zinc-blende GeSi (space group F-43m), Ni on Si's site, ordered model, neutral
functional: r²SCAN
remark: rough, as its electronic state depends on the k-points
on-site force constant of Ni (softest direction): 8.8 eV/Å²
on-site force constant of Ni (intermediate direction): 8.9 eV/Å²
on-site force constant of Ni (stiffest direction): 14.5 eV/Å²

wurtzite aluminum nitride (space group P63mc, no. 186), Ni-on-Al substitution (Ni_Al), charge state 0, 3 unpaired spins
functional: r²SCAN
on-site force constant of Ni (softest direction): 14.6 eV/Å²
on-site force constant of Ni (intermediate direction): 15.9 eV/Å²
on-site force constant of Ni (stiffest direction): 15.9 eV/Å²

wurtzite gallium(III) nitride (space group P63mc, no. 186), interstitial Ni atom (Ni_i), defect charge +2, spin magnetic moment 2 μ_B
functional: r²SCAN
on-site force constant of Ni (softest direction): 9.7 eV/Å²
on-site force constant of Ni (intermediate direction): 16.3 eV/Å²
on-site force constant of Ni (stiffest direction): 16.3 eV/Å²

diamond cubic Si (space group Fd-3m), interstitial Ni, neutral
functional: PBEsol
remark: rough, as an atom is too loosely held to be harmonic
on-site force constant of Ni (softest direction): 1.2 eV/Å²
on-site force constant of Ni (intermediate direction): 7.5 eV/Å²
on-site force constant of Ni (stiffest direction): 7.5 eV/Å²